Q: What does SevenNet-l3i5 (machine-learned potential) give for CsRbIn2O2 in Cm, monoclinic?
A: The bulk modulus is 10 GPa.

Task: estimate the rev-vdW-DF2 result for In3GaTeSe2S in Pm, monoclinic.
Answer: bulk modulus 25 GPa

Q: What does AM05 give for Ba4SO3 in P-43m, cubic?
A: The bulk modulus is 47 GPa.

Task: estimate the DFT (PBEsol) result for Sc4Rh5In in P4/mmm, tetragonal.
Answer: bulk modulus 158 GPa

Task: estimate the DFT (PBEsol) result for Zr2GaN in R3m, rhombohedral.
Answer: bulk modulus 154 GPa

Q: What does MACE-MPA-0 (machine-learned potential) give for Zr2ZnN in Cmcm, orthorhombic?
A: The bulk modulus is 138 GPa.

Task: estimate the DFT (PBEsol) result for TaRh2Al in P4/mmm.
Answer: bulk modulus 237 GPa

Task: estimate the PET-OMAD-S (machine-learned potential) result for BaCa4Se5 in C2/m, monoclinic.
Answer: bulk modulus 46 GPa

Q: What does HSE06 hybrid DFT give for VMoSi2Ge2 in Aem2?
A: The bulk modulus is 191 GPa.

Task: estimate the DFT (PBEsol) result for Ga7N2P5 in I-4m2.
Answer: bulk modulus 102 GPa

Q: What does HSE06 hybrid DFT give for YScTi2V2Ir4 in C222, orthorhombic?
A: The bulk modulus is 180 GPa.

Task: estimate the DFT (PBEsol) result for Sc3RhGaAl2SnGe in Pm, monoclinic.
Answer: bulk modulus 103 GPa